SnSi5C6 [R3], +0.8% (0001) biaxial strain by DFT-PBEsol -> relative change in the (0001) interplanar spacing -0.195 %
NiMn [R-3m], -3% biaxial strain in the (0001) plane by DFT (LDA) -> relative change in the (0001) interplanar spacing 1.702 %
magnesium cadmium zinc sulfide (Mg2Cd4ZnS7) [R-3m], +2% (0001) biaxial strain by DFT-PBE -> relative change in the (0001) interplanar spacing -1.458 %
MgGeN2 [R3m], +1.6% (0001) biaxial strain by DFT-PBEsol -> relative change in the (0001) interplanar spacing -0.623 %
TaWSSe3 [P3m1], +0.75% (0001) biaxial strain by PBE+D3(BJ) -> relative change in the (0001) interplanar spacing -0.214 %
vanadium chromium aluminum oxide (VCr2AlO6) [R3], +2% (0001) biaxial strain by DFT-PBE (remark: not the ground state) -> relative change in the (0001) interplanar spacing -1.738 %
indium aluminum oxide (In3AlO6) [R3], +0.8% (0001) biaxial strain by DFT-PBE -> relative change in the (0001) interplanar spacing -0.669 %
hexagonal α-Al2S3, +1% (0001) biaxial strain by DFT-PBE -> relative change in the (0001) interplanar spacing -0.628 %
AgHgIn6 [P-6m2], -0.5% biaxial strain in the (0001) plane by DFT-PBEsol -> relative change in the (0001) interplanar spacing 0.490 %
CuCrAsI [R3m], +1% (0001) biaxial strain by DFT-PBE -> relative change in the (0001) interplanar spacing -1.082 %
AlB2-type HfB2 [P6/mmm], +2.4% (0001) biaxial strain by DFT-PBEsol -> relative change in the (0001) interplanar spacing -1.338 %
hexagonal La2O3 [P-3m1], -1% (0001) biaxial strain by DFT-PBEsol -> relative change in the (0001) interplanar spacing 1.288 %
magnesium zinc oxide (MgZnO2) [R3m], +1.2% (0001) biaxial strain by DFT-PBEsol -> relative change in the (0001) interplanar spacing -0.894 %
silver zinc indium sulfide (Ag2ZnIn2S5) [P3m1], +1.5% (0001) biaxial strain by PBE+D3(BJ) -> relative change in the (0001) interplanar spacing -1.463 %
Fe2PdMn intermetallic [P3m1], -1% (0001) biaxial strain by DFT-PBEsol (remark: not the ground state; doubtful) -> relative change in the (0001) interplanar spacing 0.521 %
Co2Cu3 intermetallic [R-3m], +0.5% (0001) biaxial strain by DFT-PBE -> relative change in the (0001) interplanar spacing -0.304 %
tungsten molybdenum nitride (W5MoN6) [P-6m2], +0.5% (0001) biaxial strain by DFT-PBE -> relative change in the (0001) interplanar spacing -0.343 %
TaNbCN [P63mc], +1.6% biaxial strain in the (0001) plane by DFT-PBEsol -> relative change in the (0001) interplanar spacing -1.032 %
TiCu [P-6m2], -1.6% biaxial strain in the (0001) plane by DFT-PBEsol -> relative change in the (0001) interplanar spacing 0.983 %
Ca2NBr [R-3m], +1.5% (0001) biaxial strain by DFT-PBEsol -> relative change in the (0001) interplanar spacing -0.784 %
tantalum molybdenum sulfide (TaMoS4) [P-6m2], -2% (0001) biaxial strain by PBE+D3(BJ) -> relative change in the (0001) interplanar spacing 0.515 %
zirconium titanium vanadium nitride (Zr2Ti2VN5) [R-3m], +1.6% (0001) biaxial strain by DFT-PBEsol -> relative change in the (0001) interplanar spacing -1.382 %
Ta2Nb2CN3 [P-6m2], -0.8% (0001) biaxial strain by DFT-PBE -> relative change in the (0001) interplanar spacing 0.784 %
GaAlAsSb [P3m1], -1% (0001) biaxial strain by DFT (LDA) -> relative change in the (0001) interplanar spacing 0.443 %
TaWS3Se [P3m1], -0.5% (0001) biaxial strain by PBE+D3(BJ) -> relative change in the (0001) interplanar spacing 0.110 %
bismuth antimonide (Bi3Sb5) [R3m], -0.75% (0001) biaxial strain by DFT-PBEsol -> relative change in the (0001) interplanar spacing 0.826 %
InAsO4 [P3121], +1.6% (0001) biaxial strain by DFT-PBEsol -> relative change in the (0001) interplanar spacing -0.630 %
ZrSiC2 [P63mc], +2% (0001) biaxial strain by DFT-PBEsol -> relative change in the (0001) interplanar spacing -1.091 %
Cd2SSe [R3m], -1% (0001) biaxial strain by DFT-PBEsol -> relative change in the (0001) interplanar spacing 0.906 %
TaWCSi [R3m], -1% (0001) biaxial strain by DFT-PBE -> relative change in the (0001) interplanar spacing 1.195 %
Zn3GeO4 [R3m], +1% (0001) biaxial strain by rev-vdW-DF2 -> relative change in the (0001) interplanar spacing -0.821 %
8H-SiC [P63mc], -1% biaxial strain in the (0001) plane by DFT-PBEsol -> relative change in the (0001) interplanar spacing 0.215 %